- amorphous gallium-zinc oxide (5:1 Ga:Zn), O atom (bonded to 2 Ga and 1 Zn at 1.82 to 2.02 Å), quenched structure 3, no defects: HSE06 on r2SCAN geometries (remark: such values missed their lab check; a learned potential made the glass) quadrupole coupling C_Q of ¹⁷O 6.73 MHz
- Al2SbAs (P-4m2), Zr on Al's site, an ordered alloy: r2SCAN+rVV10 with HSE06 band edges + a polaron self-interaction correction (remark: spin-orbit coupling matters here, and is left out; less sure for a partly filled d or f shell; this method missed its lab check) transition level above valence band (+1/0) 0.98 eV, transition level below conduction band (+1/0) 0.35 eV